Relaxed structures from a DFT study of Si on C's site near the interface of nitrided SiO2 on the polar faces of 4H-SiC

They can include metastable forms and reference structures, such as a clean host or a free molecule. Learned potentials proposed many of the starting structures, and made any amorphous part.

A periodic cell (C82H3N13O62Si123, charge +1, net moment 1 μB), relaxed in r2SCAN:
283
Lattice="11.0972 0 0 -0.4268 11.089 0 -0.4669 -0.38 26.8402" pbc="T T T"
C 7.99 0.703 0.543
C 2.022 2.068 0.718
C 3.278 7.295 0.723
C 0.196 7.966 0.726
C 10.126 2.943 0.798
C 6.343 6.52 0.768
N 5.007 1.383 0.918
C 1.212 5.068 0.861
N 8.378 8.794 0.89
N 5.408 9.572 0.863
N 2.451 10.257 0.946
N 10.544 10.978 0.901
N 7.097 3.614 0.97
N 4.195 4.291 0.973
N 9.254 5.835 1.008
Si 7.106 10.013 1.249
Si 9.73 1.141 1.307
Si 6.683 1.907 1.344
Si 5.029 7.859 1.278
Si 1.991 8.561 1.347
Si 10.044 9.302 1.314
Si 1.577 0.331 1.358
Si 3.76 2.594 1.355
Si 0.761 3.34 1.421
Si 8.777 4.142 1.428
Si 5.845 4.781 1.437
Si 2.944 5.518 1.428
Si 8.053 7.085 1.404
Si 4.142 10.764 1.355
Si -0.156 6.258 1.478
C 1.584 0.384 3.246
C 9.689 1.139 3.211
C 6.716 1.86 3.237
C 5.001 7.778 3.193
C 1.996 8.505 3.236
C 10.127 9.25 3.22
C 7.134 10.035 3.18
C 4.149 10.738 3.242
C 3.72 2.593 3.252
C 0.75 3.337 3.288
C 8.838 4.093 3.294
C 5.863 4.83 3.301
C 2.887 5.565 3.292
C -0.114 6.289 3.323
C 7.989 7.063 3.276
Si 6.709 8.304 3.847
Si 8.841 10.496 3.842
Si 6.283 0.145 3.869
Si 3.294 0.871 3.88
Si 0.307 1.607 3.877
Si 8.414 2.358 3.88
Si 5.434 3.092 3.889
Si 2.46 3.828 3.901
Si 10.554 4.562 3.916
Si 7.566 5.334 3.912
Si 4.591 6.066 3.893
Si 1.598 6.79 3.899
Si 9.697 7.544 3.901
Si 3.719 9.012 3.852
Si 0.727 9.748 3.87
C 8.846 10.488 5.747
C 6.287 0.142 5.777
C 3.303 0.871 5.776
C 0.314 1.604 5.772
C 8.425 2.354 5.775
C 5.444 3.097 5.78
C 2.459 3.829 5.782
C 10.562 4.566 5.794
C 7.577 5.329 5.793
C 4.595 6.066 5.78
C 1.601 6.791 5.785
C 9.703 7.54 5.786
C 6.714 8.289 5.752
C 3.728 9.007 5.757
C 0.738 9.742 5.764
Si 1.599 0.37 6.391
Si 9.703 1.115 6.384
Si 6.721 1.866 6.4
Si 3.739 2.596 6.389
Si 0.75 3.329 6.39
Si 8.849 4.084 6.393
Si 5.873 4.829 6.397
Si 2.888 5.558 6.385
Si -0.113 6.301 6.389
Si 7.994 7.057 6.4
Si 5.017 7.789 6.385
Si 2.022 8.518 6.388
Si 10.128 9.265 6.388
Si 7.142 10.002 6.389
Si 4.153 10.729 6.397
C 1.612 0.361 8.286
C 9.709 1.11 8.271
C 6.726 1.873 8.294
C 3.749 2.595 8.269
C 0.755 3.325 8.273
C 8.85 4.088 8.271
C 5.881 4.831 8.288
C 2.895 5.551 8.263
C -0.114 6.302 8.268
C 8 7.055 8.299
C 5.026 7.787 8.271
C 2.026 8.509 8.278
C 10.136 9.268 8.278
C 7.148 9.998 8.288
C 4.156 10.725 8.305
Si -0.094 -0.106 8.915
Si 8 0.634 8.91
Si 5.021 1.368 8.913
Si 2.052 2.082 8.884
Si 10.12 2.844 8.863
Si 7.158 3.603 8.924
Si 4.184 4.318 8.887
Si 1.176 5.071 8.859
Si 9.278 5.808 8.903
Si 6.293 6.559 8.923
Si 3.321 7.281 8.87
Si 0.31 8.027 8.892
Si 8.439 8.78 8.924
Si 5.444 9.5 8.921
Si 2.451 10.21 8.949
C 10.114 2.84 10.727
C 1.178 5.068 10.732
C 3.341 7.249 10.736
C -0.078 -0.096 10.822
C 7.997 0.641 10.803
C 5.026 1.37 10.807
C 2.073 2.067 10.764
C 7.174 3.621 10.843
C 4.211 4.309 10.777
C 9.274 5.808 10.803
C 6.296 6.573 10.843
C 0.289 8.016 10.777
C 8.453 8.794 10.832
C 5.443 9.498 10.833
C 2.452 10.163 10.904
Si 0.745 3.303 11.227
Si 2.913 5.524 11.306
Si 9.715 1.131 11.392
Si 6.731 1.893 11.429
Si 3.758 2.608 11.413
Si 8.91 4.086 11.449
Si -0.121 6.29 11.387
Si 8.017 7.07 11.435
Si 7.151 10.011 11.439
Si 4.171 10.738 11.44
Si 1.629 0.369 11.48
Si 5.892 4.849 11.457
Si 4.985 7.783 11.451
Si 2.004 8.342 11.451
Si 10.174 9.284 11.462
C 0.749 3.284 13.008
C 2.891 5.537 13.159
C 9.705 1.143 13.264
C 6.747 1.955 13.307
C 3.766 2.687 13.324
C -0.066 6.353 13.293
C 8.025 7.107 13.314
C 7.147 10.03 13.333
C 4.199 10.841 13.315
C 1.659 0.456 13.437
C 8.995 4.117 13.403
C 5.919 4.91 13.441
C 4.872 7.831 13.426
C 10.252 9.326 13.4
Si 1.705 6.958 13.512
Si 2.342 3.841 13.739
Si 0.306 1.685 13.838
Si 6.321 0.228 13.93
Si 8.479 2.401 13.926
Si -0.208 4.574 13.902
Si 7.712 5.382 13.949
Si 4.494 6.045 13.891
Si 9.753 7.608 13.947
Si 8.86 10.547 13.942
Si 3.379 0.993 13.964
Si 5.474 3.18 13.993
Si 6.689 8.313 13.971
Si 3.626 9.243 14.019
Si 0.897 9.853 14.157
N 2.073 7.186 15.219
C 1.372 4.286 15.258
H 6.696 8.283 15.453
O 3.662 1.056 15.593
O 8.46 2.2 15.562
O 7.962 5.468 15.566
O 8.597 10.74 15.575
N 6.347 0.452 15.672
N 9.653 7.68 15.677
O 3.666 9.3 15.667
N 5.399 3.139 15.765
O 4.004 5.499 15.803
N 0.805 9.496 15.902
H 1.111 3.496 15.965
Si 2.208 5.685 16.046
Si 7.977 0.768 16.189
Si 2.289 8.607 16.202
Si 5.092 1.476 16.282
Si 8.994 6.304 16.492
Si -0.481 8.656 16.735
Si 4.923 4.433 16.791
O 10.23 5.331 16.977
O 5.994 5.326 17.599
Si 0.549 5.932 17.59
O 8.139 6.876 17.714
O 0.205 7.523 17.689
O 2.658 8.204 17.725
O 7.945 0.866 17.768
O 4.925 1.496 17.896
O 3.873 3.859 17.902
O 9.853 9.502 17.878
Si 6.798 6.441 18.488
O 5.87 7.749 18.665
Si 3.943 2.469 18.772
O 0.136 0.601 18.885
O 2.466 1.839 18.854
O 0.905 5.384 19.055
O 1.891 10.267 19.083
Si 2.411 8.743 19.245
Si 9.951 10.347 19.248
Si 7.59 0.353 19.254
O 5.909 10.406 19.284
Si 1.649 0.608 19.475
Si 5.448 8.904 19.725
O 8.462 10.632 19.725
O 7.34 5.85 19.886
O 3.854 8.821 19.956
O 7.439 1.699 20.126
O 1.404 7.77 20.074
O 4.509 2.688 20.248
Si 0.534 6.393 20.276
O 9.99 6.394 20.261
O -0.436 9.73 20.606
O 8.846 3.931 20.799
Si 8.677 5.558 20.77
O 1.52 0.695 21.098
O 6.157 8.523 21.117
Si 7.872 2.728 21.311
O 1.055 5.698 21.607
Si 5.059 2.618 21.768
O 6.478 3.404 21.822
Si 0.193 10.628 21.832
O 5.412 1.102 22.215
O 7.57 10.466 22.152
O 8.44 6.062 22.267
O 8.597 1.891 22.498
Si 6.576 9.245 22.488
O 10.509 0.144 22.698
O 3.927 3.184 22.761
O 1.186 9.864 22.86
Si 8.949 0.379 22.982
Si 1.227 5.817 23.186
O 5.285 9.82 23.264
O 7.31 8.18 23.408
Si 7.644 6.619 23.527
O 2.321 6.947 23.527
Si 5.242 0.239 23.573
O 1.766 4.4 23.705
O 6.3 5.733 23.677
O -0.177 6.2 23.843
O 3.671 0.22 23.866
Si 3.149 3.677 24.088
Si 1.99 10.358 24.188
O 8.62 0.036 24.548
O 6.113 0.852 24.814
O 4.157 4.691 24.838
O 4.566 7.345 24.798
Si 5.248 5.872 24.879
O 8.534 6.557 24.856
Si 2.971 7.56 24.859
O 2.558 9.093 24.99
O 1.454 0.138 25.139
O 2.658 2.501 25.079
O -0.06 2.199 25.207
Si 10.02 6.078 25.175
O 8.249 2.369 25.353
Si 7.593 0.863 25.514
O 9.913 4.484 25.482
Si 1.403 1.662 25.689
Si 9.711 2.919 25.824
O 6.129 5.842 26.224
O 2.47 6.72 26.157
O -0.358 7.174 26.166
H 0.784 4.699 26.61

A periodic cell (C82H3N13O62Si123, charge +2), relaxed in r2SCAN:
283
Lattice="11.0972 0 0 -0.4268 11.089 0 -0.4669 -0.38 26.8402" pbc="T T T"
C 8.001 0.707 0.528
C 2.038 2.061 0.713
C 6.352 6.52 0.739
C 3.3 7.289 0.679
C 0.225 7.952 0.673
C 10.144 2.942 0.79
N 5.019 1.383 0.912
C 1.231 5.061 0.857
N 8.389 8.791 0.872
N 5.419 9.571 0.852
N 2.464 10.255 0.931
N 10.558 10.975 0.887
N 7.109 3.613 0.959
N 4.207 4.289 0.96
N 9.267 5.828 0.993
Si 7.118 10.013 1.233
Si 1.59 0.327 1.35
Si 9.743 1.139 1.293
Si 6.695 1.908 1.333
Si 3.771 2.593 1.347
Si 5.041 7.858 1.261
Si 2.009 8.555 1.312
Si 10.06 9.293 1.276
Si 4.153 10.764 1.344
Si 0.778 3.336 1.416
Si 8.791 4.14 1.414
Si 5.856 4.782 1.419
Si 2.959 5.519 1.414
Si 8.063 7.081 1.381
Si -0.142 6.254 1.451
C 1.592 0.383 3.242
C 9.697 1.139 3.203
C 6.724 1.863 3.229
C 3.727 2.598 3.248
C 5.007 7.78 3.184
C 2.007 8.503 3.216
C 10.14 9.245 3.196
C 7.143 10.035 3.171
C 4.157 10.74 3.237
C 0.759 3.34 3.285
C 8.845 4.095 3.286
C 5.87 4.835 3.289
C 2.897 5.57 3.285
C -0.105 6.294 3.306
C 7.993 7.063 3.262
Si 6.713 8.304 3.837
Si 3.725 9.013 3.842
Si 8.852 10.493 3.825
Si 6.291 0.147 3.857
Si 3.302 0.876 3.872
Si 0.313 1.611 3.867
Si 8.421 2.36 3.869
Si 5.441 3.096 3.878
Si 2.468 3.836 3.895
Si 10.56 4.569 3.904
Si 7.57 5.335 3.901
Si 4.598 6.07 3.885
Si 1.605 6.793 3.887
Si 9.703 7.545 3.883
Si 0.736 9.744 3.853
C 8.851 10.488 5.741
C 6.291 0.147 5.767
C 3.305 0.883 5.774
C 0.314 1.617 5.767
C 8.426 2.36 5.771
C 5.447 3.102 5.774
C 2.462 3.844 5.786
C 10.561 4.58 5.791
C 7.571 5.333 5.789
C 4.594 6.072 5.781
C 1.601 6.8 5.786
C 9.701 7.546 5.778
C 6.709 8.291 5.756
C 3.725 9.013 5.76
C 0.741 9.745 5.76
Si 1.596 0.38 6.372
Si 9.703 1.12 6.369
Si 6.721 1.869 6.391
Si 3.744 2.611 6.385
Si 0.748 3.347 6.383
Si 8.846 4.094 6.384
Si 5.866 4.832 6.396
Si 2.89 5.573 6.39
Si -0.115 6.315 6.386
Si 7.992 7.058 6.391
Si 5.009 7.793 6.391
Si 2.022 8.523 6.391
Si 10.131 9.266 6.384
Si 7.143 10.007 6.379
Si 4.157 10.739 6.384
C 1.599 0.38 8.267
C 9.702 1.117 8.259
C 6.72 1.874 8.294
C 3.749 2.618 8.275
C 0.747 3.354 8.276
C 8.841 4.101 8.269
C 5.861 4.832 8.297
C 2.89 5.577 8.284
C -0.12 6.325 8.279
C 7.995 7.055 8.297
C 5.007 7.789 8.299
C 2.02 8.524 8.307
C 10.133 9.27 8.295
C 7.142 10.006 8.286
C 4.156 10.74 8.297
Si 10.106 2.85 8.845
Si -0.107 -0.092 8.902
Si 8 0.641 8.91
Si 5.012 1.381 8.914
Si 2.049 2.103 8.851
Si 7.144 3.604 8.913
Si 4.157 4.342 8.922
Si 1.175 5.112 8.868
Si 9.281 5.817 8.91
Si 6.289 6.555 8.916
Si 3.303 7.293 8.923
Si 0.309 8.036 8.922
Si 8.423 8.781 8.911
Si 5.438 9.509 8.918
Si 2.447 10.249 8.915
C 2.059 2.103 10.718
C 10.1 2.849 10.706
C 1.174 5.133 10.745
C -0.098 -0.084 10.82
C 8.002 0.646 10.821
C 5.004 1.382 10.826
C 7.149 3.611 10.821
C 4.152 4.352 10.849
C 9.288 5.817 10.831
C 6.292 6.553 10.822
C 8.425 8.786 10.819
C 5.433 9.498 10.834
C 3.293 7.292 10.862
C 0.305 8.038 10.873
C 2.441 10.246 10.856
Si 0.742 3.358 11.129
Si 1.604 0.438 11.423
Si 9.719 1.157 11.415
Si 6.715 1.887 11.425
Si 3.716 2.622 11.438
Si 8.879 4.074 11.419
Si 8.002 7.056 11.422
Si 2.014 8.519 11.416
Si 10.118 9.294 11.438
Si 7.139 10.013 11.437
Si 4.163 10.74 11.434
Si 5.873 4.834 11.456
Si 2.849 5.562 11.472
Si -0.111 6.294 11.474
Si 5.014 7.762 11.455
C 0.749 3.367 12.86
C 9.743 1.18 13.332
C 6.695 1.892 13.303
C 8.917 4.062 13.35
C 8.001 7.061 13.302
C 7.135 10.015 13.338
C 4.141 10.71 13.346
C 1.631 0.477 13.381
C 3.701 2.643 13.36
C 5.901 4.838 13.379
C 2.819 5.564 13.446
C 4.977 7.72 13.373
N 2.015 8.528 13.363
C 10.13 9.309 13.368
C -0.117 6.304 13.469
Si 6.281 0.168 13.937
Si 0.365 1.87 13.862
Si 8.418 2.365 13.928
Si 2.22 3.76 13.89
Si -0.363 4.399 13.902
Si 7.652 5.321 13.897
Si 3.759 8.986 13.917
Si 0.737 9.848 13.902
Si 3.356 0.919 13.971
Si 5.436 3.136 13.985
Si 9.656 7.599 13.986
Si 6.706 8.272 13.96
Si 8.823 10.571 13.954
Si 4.565 5.966 14.056
Si 1.557 6.776 14.097
C 0.754 3.301 15.189
H 6.678 8.256 15.441
O 7.884 5.365 15.528
O 3.69 8.785 15.542
O 3.631 0.941 15.612
O 8.403 2.176 15.568
O 8.583 10.724 15.607
N 6.311 0.399 15.679
N 5.371 3.096 15.745
O 4.51 5.666 15.701
N 9.384 7.731 15.713
N 1.556 6.987 15.895
Si 7.929 0.747 16.21
Si 0.772 9.707 16.205
Si 5.067 1.453 16.281
H 0.74 3.266 16.278
Si 8.921 6.208 16.414
Si 2.534 8.302 16.547
O 10.362 5.432 16.633
Si 4.969 4.469 16.748
Si 10 8.689 17.008
Si 0.518 6.303 17.232
O 7.917 0.841 17.784
O 3.849 3.853 17.796
O 6.041 5.169 17.754
O 8.214 6.643 17.763
O 4.93 1.477 17.892
O -0.151 7.648 17.862
O 3.018 7.984 18.02
O 9.202 9.414 18.21
O 0.391 0.143 18.574
O 1.136 5.655 18.591
Si 6.849 6.31 18.57
Si 3.931 2.496 18.709
O 6.011 7.689 18.722
O 2.481 1.76 18.758
O 2.226 10.198 19.221
Si 7.66 0.478 19.334
Si 1.784 0.466 19.397
O 6.191 10.316 19.433
Si 9.896 10.355 19.351
Si 2.669 8.662 19.475
Si 5.681 8.815 19.849
O 9.145 0.176 19.9
O 7.423 5.787 19.968
O 7.29 1.839 20.102
O 10.147 6.181 20.142
Si 0.686 6.314 20.069
O 1.504 7.752 20.132
O 4.457 2.724 20.202
O 4.096 8.755 20.203
O -0.492 9.697 20.666
Si 8.791 5.531 20.806
O 8.881 3.908 20.941
O 1.418 0.696 20.957
O 6.421 8.37 21.198
Si 7.812 2.754 21.357
O 1.198 5.565 21.405
Si 5.031 2.605 21.717
Si 0.185 10.654 21.832
O 6.42 3.437 21.855
O 5.416 1.083 22.135
O 7.734 10.367 22.145
O 8.575 6.221 22.234
O 8.504 1.839 22.499
Si 6.71 9.193 22.553
O 10.567 0.234 22.729
O 3.882 3.094 22.719
O 1.24 9.917 22.802
Si 8.988 0.374 22.989
Si 1.282 5.752 23.017
O 5.376 9.829 23.188
O 2.345 6.898 23.419
Si 5.297 0.234 23.511
Si 7.739 6.622 23.542
O 1.791 4.359 23.622
O 6.408 5.71 23.65
O 7.368 8.184 23.584
O -0.116 6.141 23.712
O 3.737 0.18 23.85
Si 3.165 3.646 24.05
Si 2.04 10.342 24.163
O 8.646 0.028 24.549
O 4.216 4.657 24.743
O 4.587 7.306 24.657
O 6.155 0.866 24.752
Si 5.298 5.852 24.807
Si 2.991 7.499 24.77
O 8.636 6.479 24.852
O 2.557 9.029 24.918
O 1.52 0.115 25.132
O 2.67 2.504 25.079
Si 10.144 6.039 25.098
O -0.044 2.134 25.2
O 8.284 2.376 25.337
Si 7.615 0.874 25.495
O 10.036 4.455 25.453
Si 1.431 1.638 25.682
Si 9.754 2.904 25.812
O 2.546 6.675 26.104
O -0.264 7.146 26.105
O 6.125 5.861 26.189
H 0.812 4.683 26.608

A periodic cell (C82H3N13O62Si123, charge +4), relaxed in HSE06:
283
Lattice="11.0972 0 0 -0.4268 11.089 0 -0.4669 -0.38 26.8402" pbc="T T T"
C 7.996 0.712 0.562
C 2.032 2.081 0.735
C 3.286 7.31 0.738
C 0.199 7.975 0.74
C 10.132 2.952 0.824
C 6.347 6.531 0.779
N 5.015 1.394 0.948
C 1.218 5.08 0.888
N 8.384 8.805 0.919
N 5.414 9.582 0.894
N 10.55 10.988 0.928
N 7.105 3.624 1
N 4.203 4.302 1.003
N 9.259 5.845 1.042
N 2.457 10.266 0.974
Si 9.736 1.15 1.317
Si 5.036 7.87 1.293
Si 10.05 9.312 1.326
Si 7.112 10.024 1.261
Si 1.584 0.342 1.365
Si 6.691 1.917 1.356
Si 3.767 2.605 1.367
Si 0.769 3.349 1.434
Si 8.784 4.152 1.443
Si 2.953 5.531 1.441
Si 8.057 7.097 1.417
Si 1.994 8.571 1.361
Si 4.149 10.775 1.37
Si 5.852 4.793 1.451
Si -0.151 6.268 1.494
C 9.695 1.148 3.229
C 5.007 7.787 3.214
C 10.134 9.259 3.239
C 7.141 10.045 3.2
C 1.589 0.395 3.264
C 6.724 1.871 3.255
C 3.726 2.605 3.272
C 0.757 3.348 3.309
C 8.845 4.103 3.317
C 5.87 4.841 3.322
C 2.894 5.576 3.314
C -0.108 6.3 3.347
C 7.993 7.073 3.297
C 2.001 8.515 3.258
C 4.156 10.748 3.264
Si 8.848 10.505 3.843
Si 6.291 0.155 3.869
Si 3.3 0.883 3.88
Si 0.311 1.618 3.876
Si 8.421 2.368 3.881
Si 5.44 3.102 3.89
Si 2.466 3.841 3.905
Si 10.56 4.572 3.921
Si 7.572 5.344 3.916
Si 4.597 6.076 3.898
Si 1.604 6.8 3.904
Si 9.702 7.553 3.904
Si 6.713 8.314 3.85
Si 3.725 9.021 3.853
Si 0.732 9.758 3.87
C 6.298 0.153 5.784
C 3.309 0.883 5.786
C 0.318 1.617 5.783
C 8.432 2.365 5.787
C 5.451 3.105 5.79
C 2.465 3.842 5.8
C 10.569 4.578 5.813
C 7.581 5.337 5.806
C 4.6 6.073 5.797
C 1.607 6.801 5.803
C 9.708 7.548 5.801
C 6.718 8.296 5.768
C 3.734 9.016 5.771
C 0.744 9.752 5.778
C 8.854 10.496 5.761
Si 1.602 0.385 6.367
Si 9.708 1.125 6.369
Si 6.729 1.876 6.386
Si 3.746 2.608 6.377
Si 0.755 3.342 6.38
Si 8.854 4.094 6.383
Si 5.878 4.835 6.388
Si 2.895 5.57 6.382
Si -0.107 6.314 6.384
Si 7.998 7.063 6.39
Si 5.021 7.795 6.378
Si 2.029 8.527 6.373
Si 10.134 9.271 6.377
Si 7.149 10.01 6.375
Si 4.165 10.741 6.374
C 1.612 0.378 8.28
C 9.713 1.119 8.275
C 6.736 1.883 8.297
C 3.756 2.608 8.275
C 0.759 3.337 8.285
C 8.857 4.098 8.278
C 5.885 4.833 8.296
C 2.9 5.564 8.287
C -0.104 6.316 8.289
C 8.005 7.057 8.304
C 5.028 7.787 8.287
C 2.034 8.524 8.291
C 10.142 9.269 8.293
C 7.154 10.003 8.29
C 4.173 10.739 8.297
Si 10.122 2.854 8.841
Si -0.096 -0.1 8.878
Si 8.002 0.638 8.884
Si 5.032 1.384 8.887
Si 2.059 2.098 8.853
Si 7.165 3.611 8.911
Si 4.189 4.328 8.882
Si 1.182 5.081 8.851
Si 9.286 5.816 8.892
Si 6.301 6.555 8.906
Si 3.325 7.293 8.863
Si 0.322 8.038 8.881
Si 8.436 8.779 8.903
Si 5.452 9.502 8.895
Si 2.467 10.242 8.876
C 10.117 2.844 10.724
C 1.183 5.075 10.748
C -0.085 -0.096 10.813
C 7.991 0.635 10.8
C 5.04 1.387 10.795
C 2.075 2.079 10.758
C 7.186 3.625 10.846
C 4.206 4.322 10.792
C 9.296 5.816 10.808
C 6.305 6.557 10.835
C 3.331 7.28 10.787
C 0.322 8.042 10.832
C 8.446 8.784 10.822
C 5.446 9.491 10.819
C 2.481 10.226 10.845
Si 0.746 3.314 11.181
Si 9.695 1.134 11.325
Si 2.909 5.537 11.31
Si 2.046 8.485 11.322
Si 1.632 0.371 11.36
Si 6.738 1.901 11.41
Si 3.766 2.61 11.397
Si 8.915 4.093 11.434
Si -0.102 6.296 11.383
Si 8.022 7.054 11.412
Si 5.022 7.767 11.423
Si 10.14 9.285 11.43
Si 7.146 10.001 11.41
Si 4.204 10.76 11.379
Si 5.895 4.839 11.451
C 0.755 3.248 13.011
C 2.886 5.555 13.173
C 9.694 1.121 13.267
C 6.749 1.931 13.294
C 3.757 2.644 13.319
C -0.05 6.358 13.296
C 8.029 7.06 13.297
C 7.108 10.006 13.31
C 4.186 10.794 13.263
C 9.013 4.105 13.401
C 5.919 4.863 13.438
C 4.974 7.737 13.419
C 10.111 9.303 13.377
C 1.651 0.359 13.461
Si 0.309 1.6 13.48
Si 2.36 3.818 13.736
Si 1.691 6.894 13.683
Si 6.315 0.217 13.919
Si 8.467 2.401 13.928
Si -0.218 4.561 13.903
Si 7.702 5.344 13.946
Si 4.511 5.971 13.945
Si 3.895 9.125 13.901
Si 8.767 10.53 13.934
Si 3.39 0.941 13.973
Si 5.477 3.141 14
Si 9.71 7.556 13.954
Si 6.75 8.271 13.968
Si 0.53 9.894 14.178
C 1.35 4.239 15.231
N 2.045 7.086 15.34
H 6.733 8.271 15.447
O 3.397 9.304 15.405
O 8.466 2.166 15.547
O 3.658 1.015 15.582
O 7.943 5.412 15.556
O 8.563 10.724 15.556
N 6.322 0.428 15.651
N 9.599 7.621 15.671
N 5.405 3.105 15.76
O 4.024 5.441 15.758
N 0.721 9.408 15.795
H 1.083 3.415 15.901
Si 2.22 5.569 16.128
Si 7.947 0.751 16.2
Si 2.2 8.551 16.215
Si 5.077 1.457 16.297
Si 8.957 6.237 16.506
Si -0.539 8.569 16.736
Si 4.955 4.4 16.807
O 10.22 5.29 16.968
O 5.992 5.324 17.596
Si 0.526 5.852 17.636
O 0.293 7.465 17.574
O 8.121 6.842 17.709
O 2.696 8.35 17.705
O 7.895 0.857 17.76
O 4.887 1.489 17.891
O 3.861 3.848 17.871
O 9.911 9.449 17.887
Si 6.787 6.433 18.526
O 5.871 7.745 18.675
O 0.137 0.578 18.837
O 2.432 1.866 18.834
Si 3.917 2.469 18.79
O 0.872 5.366 19.104
O 1.915 10.315 19.134
Si 7.585 0.336 19.271
Si 2.416 8.792 19.274
Si 9.968 10.334 19.258
O 5.899 10.398 19.282
Si 1.624 0.642 19.493
O 8.458 10.58 19.653
Si 5.453 8.898 19.753
O 7.343 5.841 19.899
O 1.371 7.785 19.99
O 3.857 8.797 19.966
O 7.48 1.688 20.12
O 4.497 2.686 20.246
Si 0.513 6.418 20.308
O 9.975 6.409 20.258
O -0.423 9.763 20.619
O 8.853 3.932 20.797
Si 8.677 5.554 20.799
O 1.463 0.763 21.096
O 6.165 8.531 21.132
Si 7.879 2.729 21.314
O 1.062 5.775 21.634
Si 5.06 2.629 21.777
O 6.478 3.411 21.781
Si 0.188 10.673 21.857
O 7.595 10.473 22.13
O 5.421 1.121 22.226
O 8.447 6.062 22.285
O 8.588 1.899 22.505
Si 6.601 9.261 22.501
O 10.502 0.162 22.719
O 3.937 3.203 22.762
O 1.208 9.919 22.853
Si 8.941 0.39 22.993
Si 1.24 5.84 23.219
O 5.319 9.848 23.272
O 7.344 8.195 23.405
Si 7.657 6.635 23.548
Si 5.259 0.258 23.588
O 2.33 6.964 23.561
O 1.781 4.41 23.683
O 6.311 5.76 23.701
O 3.691 0.233 23.878
O -0.163 6.202 23.88
Si 3.16 3.697 24.089
Si 2.004 10.386 24.199
O 8.599 0.039 24.547
O 6.116 0.874 24.834
O 4.16 4.715 24.838
O 4.574 7.367 24.825
Si 5.251 5.894 24.893
O 8.546 6.573 24.875
Si 2.983 7.586 24.884
O 2.554 9.114 24.999
O 2.665 2.531 25.091
O 1.471 0.165 25.151
O -0.048 2.223 25.234
Si 10.025 6.088 25.202
O 8.266 2.371 25.377
Si 7.595 0.875 25.524
O 9.913 4.5 25.525
Si 1.417 1.686 25.697
Si 9.721 2.932 25.845
O 2.486 6.756 26.19
O -0.358 7.175 26.204
O 6.114 5.852 26.25
H 0.784 4.712 26.637
